Calculated properties

[r2SCAN with semicore states] amorphous In-Ga oxide (In:Ga = 1:5), Ga atom (bonded to 4 O at 1.84 to 1.88 Å) (the higher in coupling of 2 such), defect-free, quenched sample 8 (remark: such values missed their lab check; a learned potential made the glass): quadrupole coupling C_Q of ⁷¹Ga = 11.8 MHz
[LAK on r2SCAN geometries] amorphous InGaO_x (In/Ga = 1/2), Ga atom (bonded to 4 O; 2.60 Å from the defect) at interstitial H (charge +1; as a hydroxyl; nearest metals Ga at 2.6 Å, Ga at 2.6 Å, Ga at 2.7 Å, Ga at 3.1 Å and In at 3.3 Å) (remark: such values missed their lab check; a learned potential made the glass; includes a lasting rearrangement of the glass): quadrupole coupling C_Q of ⁷¹Ga = -28.3 MHz